Computed values

Ta2GaC MAX phase (P63/mmc); r²SCAN; plasma energy 4.98 eV; √⟨v_F²⟩ 5.92 ×10⁵ m/s; ρλ 13.0 ×10⁻¹⁶ Ω m²; ω$_{p}$,min 2.81 eV; max. plasma freq. 5.76 eV; ρ × λ (best axis) 9.94 ×10⁻¹⁶ Ω m²
Fe$_{6}$CrV (Pm$\bar{3}$); r²SCAN; plasma energy 3.79 eV; √⟨v_F²⟩ 3.42 ×10⁵ m/s; ρλ 12.6 ×10⁻¹⁶ Ω m²; degree of transport spin polarisation 33 %
In$_{3}$Sr$_{5}$ (I4/mcm); r²SCAN; plasma energy 1.78 eV; √⟨v_F²⟩ 2.64 ×10⁵ m/s; ρλ 43.6 ×10⁻¹⁶ Ω m²; ω$_{p}$,min 1.74 eV; max. plasma freq. 1.85 eV; ρ × λ (best axis) 40.4 ×10⁻¹⁶ Ω m²
GaIn$_{5}$ (Cmmm); r²SCAN; plasma energy 9.74 eV; √⟨v_F²⟩ 14.8 ×10⁵ m/s; ρλ 7.93 ×10⁻¹⁶ Ω m²; ω$_{p}$,min 9.17 eV; max. plasma freq. 10.03 eV; ρ × λ (best axis) 7.51 ×10⁻¹⁶ Ω m²
BaPt3Si (P4mm); r²SCAN; plasma energy 3.42 eV; √⟨v_F²⟩ 7.16 ×10⁵ m/s; ρλ 33.8 ×10⁻¹⁶ Ω m²; ω$_{p}$,min 3.32 eV; max. plasma freq. 3.62 eV; ρ × λ (best axis) 30.1 ×10⁻¹⁶ Ω m²
Sb3Te2S2 (C2/m); r2SCAN+rVV10; plasma energy 3.84 eV; √⟨v_F²⟩ 8.21 ×10⁵ m/s; ρλ 29.8 ×10⁻¹⁶ Ω m²; ω$_{p}$,min 1.51 eV; max. plasma freq. 5.47 eV; ρ × λ (best axis) 15.8 ×10⁻¹⁶ Ω m²
Pd$_{4}$TiHf$_{2}$P$_{4}$ (Pm); r²SCAN; plasma energy 0.87 eV; √⟨v_F²⟩ 2.17 ×10⁵ m/s; ρλ 157 ×10⁻¹⁶ Ω m²; ω$_{p}$,min 0.63 eV; max. plasma freq. 0.98 eV; ρ × λ (best axis) 109 ×10⁻¹⁶ Ω m²
AlGa$_{4}$Ag$_{3}$Ca$_{2}$ (P$\bar{4}$m2); r²SCAN; plasma energy 5.82 eV; √⟨v_F²⟩ 8.14 ×10⁵ m/s; ρλ 12.1 ×10⁻¹⁶ Ω m²; ω$_{p}$,min 4.91 eV; max. plasma freq. 6.23 eV; ρ × λ (best axis) 10.5 ×10⁻¹⁶ Ω m²